DFT results

Task: estimate the HSE06 result for VNb4Ge in #38.
Answer: density of states within about 0.4 eV of the Fermi level 0.679 states/eV per atom and highest zone-centre vibration of the computed cell 265.5 cm⁻¹

Q: What does SCAN give for Pt5Au4 in I4/mmm?
A: The density of states within about 0.4 eV of the Fermi level is 0.849 states/eV per atom.

Task: estimate the PBEsol result for WTa5 in #65.
Answer: density of states within about 0.4 eV of the Fermi level 1.107 states/eV per atom

Task: estimate the HSE06 result for Nb2La5O12 in #12 (remark: doubtful: a missing or small moment may come from starting with too little spin, or none).
Answer: density of states within about 0.4 eV of the Fermi level 0.084 states/eV per atom

Task: estimate the r2SCAN result for GaIr in #62.
Answer: density of states within about 0.4 eV of the Fermi level 0.580 states/eV per atom and highest zone-centre vibration of the computed cell 231.8 cm⁻¹

Task: estimate the LDA result for In6As2Se3S in #5.
Answer: density of states within about 0.4 eV of the Fermi level 0.277 states/eV per atom

Q: What does r2SCAN+rVV10 give for Cr2Ti3Si2C7 in #160?
A: The density of states within about 0.4 eV of the Fermi level is 0.177 states/eV per atom, the spin polarisation near the Fermi level is 28.81 % and the largest spin moment on one atom is 1.948 μB.

Task: estimate the HSE06 result for V4Ta2C3N3 in #156.
Answer: density of states within about 0.4 eV of the Fermi level 0.394 states/eV per atom